First-principles data

Q: What does DFT-r2SCAN give for Ge1 Nb1 Ta1 (space group Pnma, orthorhombic)?
A: The shear modulus is 105 GPa, the tensile modulus is 269 GPa, the Poisson ratio (ν) is 0.27, the ρ is 11.3 g/cm3, the K is 198 GPa and the elastic anisotropy (universal index) is 0.51.

Q: What does r2SCAN+rVV10 give for C6H9NO5S (space group P21, monoclinic)?
A: The shear modulus is 8.6 GPa, the tensile modulus is 22.9 GPa, the Poisson ratio (ν) is 0.33, the ρ is 1.74 g/cm3, the K is 19.7 GPa and the elastic anisotropy (universal index) is 1.8.

Q: What does DFT-r2SCAN give for Ca2Ir2ZnGa3 (space group Cm)?
A: The shear modulus is 27.2 GPa, the tensile modulus is 70.7 GPa, the Poisson ratio (ν) is 0.30, the ρ is 7.96 g/cm3, the K is 56.1 GPa and the elastic anisotropy (universal index) is 2.0.

Task: estimate the DFT-r2SCAN result for Ca5 F1 Sn3 (space group I4/mcm, tetragonal).
Answer: shear modulus 27.5 GPa, tensile modulus 67.6 GPa, Poisson ratio (ν) 0.23, ρ 3.83 g/cm3, K 41.6 GPa and elastic anisotropy (universal index) 0.22

Q: What does DFT-r2SCAN give for Cr4 Mo1 W5 (space group P4/mmm, tetragonal)?
A: The shear modulus is 139 GPa, the tensile modulus is 359 GPa, the Poisson ratio (ν) is 0.29, the ρ is 14.4 g/cm3, the K is 291 GPa and the elastic anisotropy (universal index) is 0.19.

Task: estimate the DFT-r2SCAN result for Ba2 Br1 O3 Y1 (space group P4/nmm, tetragonal).
Answer: shear modulus 33.5 GPa, tensile modulus 84.4 GPa, Poisson ratio (ν) 0.26, ρ 5.46 g/cm3, K 56.4 GPa and elastic anisotropy (universal index) 0.48

Q: What does DFT-r2SCAN give for Al1 Cu4 Sc1 Ti1 Zn1 (space group P4/mmm, tetragonal)?
A: The shear modulus is 59.0 GPa, the tensile modulus is 154 GPa, the Poisson ratio (ν) is 0.30, the ρ is 6.59 g/cm3, the K is 129 GPa and the elastic anisotropy (universal index) is 1.6.

Task: estimate the DFT-r2SCAN result for Cr1 Mn1 P2 Sr1 (space group I-4m2, tetragonal).
Answer: shear modulus 35.5 GPa, tensile modulus 88.7 GPa, Poisson ratio (ν) 0.25, ρ 4.42 g/cm3, K 57.8 GPa and elastic anisotropy (universal index) 0.65

Q: What does DFT-r2SCAN give for ScPd5Au2 (space group Pbam)?
A: The shear modulus is 58.1 GPa, the tensile modulus is 156 GPa, the Poisson ratio (ν) is 0.34, the ρ is 12.7 g/cm3, the K is 166 GPa and the elastic anisotropy (universal index) is 0.74.

Q: What does DFT-r2SCAN give for B1 Ca1 Cu1 Rh2 (space group P4/mmm, tetragonal)?
A: The shear modulus is 60.9 GPa, the tensile modulus is 161 GPa, the Poisson ratio (ν) is 0.32, the ρ is 7.52 g/cm3, the K is 148 GPa and the elastic anisotropy (universal index) is 1.7.

Q: What does DFT-r2SCAN give for Cu1 Ga1 Zr1 (space group P63/mmc, hexagonal)?
A: The shear modulus is 73.4 GPa, the tensile modulus is 186 GPa, the Poisson ratio (ν) is 0.26, the ρ is 7.55 g/cm3, the K is 130 GPa and the elastic anisotropy (universal index) is 0.36.

Q: What does r2SCAN+rVV10 give for Ba2 Se1 Te1 (space group Pmmn, orthorhombic)?
A: The shear modulus is 20.8 GPa, the tensile modulus is 52.4 GPa, the Poisson ratio (ν) is 0.26, the ρ is 5.05 g/cm3, the K is 36.0 GPa and the elastic anisotropy (universal index) is 1.3.